Within r²SCAN, Zr on Al's site in AlSb (F-43m) (charge +1) is found to have a Zr self-force constant (same in all directions) of 10.4 eV/Å². The point defect Zr_Ga in zincblende gallium(III) arsenide (uncharged, spin magnetic moment 1 μB) was studied in r²SCAN, where its smallest eigenvalue of the on-site force-constant matrix of Zr equals 12.1 eV/Å², its intermediate principal value of the onsite force-constant tensor Φii of the zirconium atom equals 12.1 eV/Å² and its maximum principal value of the onsite force-constant tensor Φii of the zirconium atom equals 12.8 eV/Å². The point defect Zr_B in zincblende boron nitride (uncharged, spin magnetic moment 1 μB) was studied in PBEsol (remark: from a small supercell, whose images affect the defect strongly; the force constants are rough; sensitive to a small gap between the defect's levels), where its smallest eigenvalue of the on-site force-constant matrix of Zr equals 28.7 eV/Å², its intermediate principal value of the onsite force-constant tensor Φii of the zirconium atom equals 37.8 eV/Å² and its maximum principal value of the onsite force-constant tensor Φii of the zirconium atom equals 46.9 eV/Å².